Simulation summary

amorphous In-Ga-Zn oxide (In:Ga:Zn = 4:1:1), In atom (bonded to 5 O at 2.10 to 2.21 Å), defect-free, quenched sample 5 by LAK on r2SCAN geometries (remark: such values missed their lab check, which had only other elements; a learned potential made the glass) → quadrupole coupling C_Q of ¹¹⁵In 162 MHz
Si(100)-(2×1):OH,H (1 OH + 1 H per dimer, all OH on one side of the row), reaction O-H* + O-Ti(NMe2)3* → (O)2Ti(NMe2)2* + HNMe2 (later ligand exchange; following O-H* + Ti(NMe2)4 → O-Ti(NMe2)3* + HNMe2; the grafted Ti is bonded to one O of the surface), 1.18 nm² surface cell by HSE06-D3(BJ)//r2SCAN+rVV10 (remark: its k-points omit Γ, so the gap may be too wide; the saddle covers only part of the step) → calculated gap of the thin slab with its surface states (at the transition state) 1.92 eV
β-Si$_3$N$_4$(0001) with 6.0 OH/nm² and 6.0 NH/nm², band of the O-H stretch of hydrogen-bonded OH bonded to Si (one mode per cell) at the reacting site after the step O-H* + HfCl4 → O-HfCl3* + HCl, 1.5 nm² supercell by HSE06-D3(BJ) (remark: the product may have lower forms) → mean length of the stretching bonds 0.964 Å
alpha-quartz SiO2 (P3221), N on O's site next to interstitial Na, charge +1, spin 1/2, about C1 symmetry, nucleus: O with 2 Si at 1.59 to 1.62 Å, 2.74 Å from the atom with the most spin by DFT-HSE06 → isotropic ¹⁷O hyperfine coupling a -0.92 MHz, axial ¹⁷O hyperfine coupling b (A∥ = a + 2b) -2.39 MHz, quadrupole coupling eQVzz/h of ¹⁷O -4.82 MHz, field-gradient asymmetry η 0.23, net spin on the atom (in its Voronoi cell) 0.011 electrons, net p spin on the atom (in its PAW sphere) 0.010 electrons
a free-standing (-111) film of 6 cation layers cut from monoclinic (P21/c) ZrO2, bare, doped with 1 Y for Zr and 1 interstitial H per 44 Å² cell, dopants in the outermost cation layer by r2SCAN on r2SCAN+rVV10 geometries (remark: the same calculation in r2SCAN+rVV10 missed its lab check) → segregation energy from the film's middle (negative if favorable) -1.586 eV per Y
reaction H2* → 2 H* on Si-terminated PtSi(011) (axes b < a < c) precovered with 15.8 Si per nm², 1.58 nm² surface supercell by r2SCAN+rVV10//rev-vdW-DF2 (remark: not checked against measurements; the surface itself rearranges; the layer rearranges into a lower form than its reference; an adsorbed state may be short-lived; the search may have missed a lower arrangement of the layer) → reaction energy (each species adsorbed separately) -1.22 eV
ordered Hf$_{0.5}$Zr$_{0.5}$O$_2$ (Pc, monoclinic), ($\mathrm{C_{O}}$ + $\mathrm{La_{Zr}}$) complex, polar orthorhombic phase, Hf and Zr in alternate (001) planes, charge +1, on the O site with 2 Hf at 2.13 to 2.25 Å and 2 Zr at 2.13 to 2.26 Å, atom: Hf with 6 O at 2.04 to 2.18 Å and 1 C at 2.38 Å, 2.4 Å from the defect by r2SCAN ΔSCF (remark: such values missed their lab check, which had only other elements; the frozen core may make Hf's shifts 10 to 20% too large) → core-level Hf 4f binding-energy shift (relative to the perfect crystal) -0.35 eV, initial-state part of the Hf 4f shift (relative to the perfect crystal) -0.16 eV, final-state (screening) part of the Hf 4f shift (relative to the perfect crystal) -0.19 eV
a-GaZnO (Ga:Zn = 1:1), O atom (bonded to 2 Ga and 1 Zn; 3.06 Å from the defect) at an O vacancy with one H 2.2 Å away (charge -1; as H on metal; the missing O was bonded to 1 Ga and 3 Zn; the metals nearest to the vacant site are Ga at 1.5 Å, Zn at 1.7 Å, Zn at 1.8 Å, Zn at 2.0 Å and Ga at 3.3 Å) by DFT-r2SCAN (remark: such values missed their lab check; a learned potential made the glass; metals trap two of the electrons) → quadrupole coupling C_Q of ¹⁷O 5.18 MHz, field-gradient asymmetry η 0.86
gaseous GeCl(OMe), name: chloro(methoxo)germanium by binary-encounter-Bethe (BEB) theory on G0W0 levels//ωB97X-D3(BJ) (remark: not checked against measurements) → total electron-impact ionization cross section at 100 eV 11.3 Å², total electron-impact ionization cross section at 200 eV 8.82 Å², total electron-impact ionization cross section at 500 eV 5.11 Å², total electron-impact ionization cross section at 1000 eV 3.08 Å²
Ni2Si (Pnma), Os migration by the interstitial mechanism, axes b < a < c by DFT-r2SCAN → Bader charge of Os (at the transition state) -1.23 e, magnetic moment of Os (at the transition state) 0 μB, relaxation volume (at the transition state) 26.2 Å³, shortest Os-Si distance (at the transition state) 2.21 Å, shortest Os-Ni distance (at the transition state) 2.26 Å
rutile SnO$_2$, clean (110) surface, ordered monolayer of the phosphonic acid C11H23O3P (R-PO(OH)2 → RPO3H* + H*, R = undec-10-enyl, H* on a surface anion) by rev-vdW-DF2 (remark: not checked against measurements; sensitive to the slab's thickness; a small difference, which magnifies errors; at one density or more, a proton has passed between the heads, so the equation gives their average form; at one density or more, protons moved, so the layer isn't quite the equation's product) → reaction energy per added molecule (on going from 2.33 to 3.11 per nm², negative if favourable) -3.0 eV
O vacancy near an interface of the HfO$_2$/SiO$_2$/Si(001) stack, d = 3.6 Å on the amorphous HfO$_2$ side of interface 3 (second SiO$_2$/HfO$_2$ interface), coordinated by 3 Hf by DFT-HSE06 (remark: one site in one model) → net spin moment (charge state 0) 0.00 μB, shortest distance across the vacancy, Hf-Hf (charge state 0) 3.11 Å
pristine rhodium (111) substrate, N atom (bonded to H and 2 C, and to Rh of the surface) of intact adsorbed HNEtMe, at a coverage of 1.01/nm² by PBEsol ΔSCF on r2SCAN+rVV10 geometries (remark: not checked against measurements) → core-level N 1s binding-energy shift (relative to N bonded to H and 2 C in gaseous HNEtMe, after adding the adsorbate-free surface's work function) 0.30 eV
Ta(NtBu)(NEt2)3 adsorbed on bare wurtzite ZnO(10-10), not dissociated, surface concentration 0.54E14 cm-2 by r2SCAN+rVV10 → shortest bond from adsorbate Ta to surface O 2.11 Å, shortest bond from adsorbate N to surface Zn 1.99 Å, largest change in Ta-N bond length on adsorption 0.321 Å, largest change in C-N bond length on adsorption 0.039 Å
2H-MoSe$_2$, $\mathrm{Li_{Mo}}$ center by r2SCAN+rVV10 with HSE06 band edges (remark: a further charge may be stable; a charge may not be stable) → highest stable charge 1 e
Ag_Ni in NiSi(010) (Ni/Si-terminated, site depth 0.1 Å), lattice parameters b < a < c by rev-vdW-DF2 (remark: this method missed its lab check on pure metals) → substitution energy (Ag taken from solid Ag, Ni returned to ferromagnetic solid Ni) 0.72 eV, segregation energy (from the like site 5.0 Å deep, negative if this site is favored) -1.59 eV